Computed values

When Fe incorporated on the Ir sublattice (Fe_Ir) in Ca3Ir2Ge4 [C2/m] (1 in 8) is calculated with PBEsol, the lattice parameter a is 10.87 angstrom, the b is 4.284 angstrom, the cell parameter along the c axis is 8.111 angstrom, the mean distance between the dopant and its 4 nearest neighbours is 2.335 angstrom and the relative change in volume per atom is -0.625 %. When Co2Sn13 [P-1] is calculated with r²SCAN, the lattice parameter a is 6.858 angstrom, the b is 6.915 angstrom and the cell parameter along the c axis is 8.815 angstrom. When W incorporated on the Zr sublattice (W_Zr) in Zr2RhPt3Si4 [P-4m2] (1 in 8) is calculated with r²SCAN, the lattice parameter a is 3.852 angstrom, the cell parameter along the c axis is 10.64 angstrom, the mean distance between the dopant and its 12 nearest neighbours is 2.930 angstrom and the relative change in volume per atom is -0.657 %. We ran r²SCAN on Mn5Si3-type Zr5Si3 [P63/mcm] and found that its lattice parameter a is 8.000 angstrom and its cell parameter along the c axis is 5.565 angstrom. In experiments on it, a = 7.89, c = 5.55 Å. We ran r²SCAN on Cu incorporated on the Zn sublattice (Cu_Zn) (site 3 of 3) in Hg3Zn3S4Se2 [Pmm2] (1 in 6) and found that its lattice parameter a is 3.983 angstrom, its b is 4.015 angstrom, its cell parameter along the c axis is 17.53 angstrom, its mean distance between the dopant and its 4 nearest neighbours is 2.306 angstrom and its relative change in volume per atom is -1.122 %. We ran r²SCAN on Ti6C2O [P4_2/mnm] and found that its lattice parameter a is 4.989 angstrom and its cell parameter along the c axis is 9.232 angstrom. We ran r²SCAN on vanadium incorporated on the Ti sublattice in A15 Ti3Pd (1 in 24) and found that its lattice parameter a is 5.029 angstrom, its mean distance between the dopant and its 14 nearest neighbours is 2.900 angstrom and its relative change in volume per atom is -0.689 %. When TaFe4Al3 [P4/mmm] is calculated with r²SCAN, the lattice parameter a is 3.018 angstrom and the cell parameter along the c axis is 11.16 angstrom. We ran HSE06 on RbCdCrCl6 [P312] and found that its lattice parameter a is 6.567 angstrom and its cell parameter along the c axis is 7.303 angstrom. We ran r²SCAN on HgGa2S2Se2 [C2] and found that its lattice parameter a is 7.962 angstrom, its b is 10.53 angstrom and its cell parameter along the c axis is 5.654 angstrom. We ran r²SCAN on La incorporated on the Ba sublattice (La_Ba) (17-fold site) in Ba3Ag8Ga3 [P-1] (1 in 6) and found that its lattice parameter a is 4.785 angstrom, its b is 8.826 angstrom, its cell parameter along the c axis is 8.804 angstrom, its mean distance between the dopant and its 17 nearest neighbours is 3.441 angstrom and its relative change in volume per atom is -2.265 %. When Mg4YAu5 [P4/mmm] is calculated with r²SCAN (remark: doubtful: the k-mesh, or the interpolation on it, may be too coarse), the lattice parameter a is 3.332 angstrom and the cell parameter along the c axis is 16.73 angstrom. We ran r²SCAN on K5AuO2Te [P4/mmm] and found that its lattice parameter a is 5.381 angstrom and its cell parameter along the c axis is 9.231 angstrom. When Pt substituting for Si in chalcopyrite ZnSiP2 [I-42d] (1 in 10) is calculated with r²SCAN, the lattice parameter a is 5.332 angstrom, the cell parameter along the c axis is 10.67 angstrom, the mean distance between the dopant and its 4 nearest neighbours is 2.310 angstrom and the relative change in volume per atom is 0.211 %. When Pd incorporated on the Cu sublattice (Pd_Cu) (site 1 of 2) in enargite-type copper selenophosphate (1 in 12) is calculated with r²SCAN, the lattice parameter a is 7.718 angstrom, the b is 6.643 angstrom, the cell parameter along the c axis is 6.408 angstrom, the mean distance between the dopant and its 4 nearest neighbours is 2.479 angstrom and the relative change in volume per atom is 0.673 %. When I incorporated on the Te sublattice (I_Te) (site 2 of 4) in NbMo3Se4Te4 [P3m1] (6.25% I) is calculated with r2SCAN+rVV10, the lattice parameter a is 3.459 angstrom, the cell parameter along the c axis is 27.17 angstrom, the mean distance between the dopant and its 3 nearest neighbours is 2.827 angstrom and the relative change in volume per atom is 0.154 %.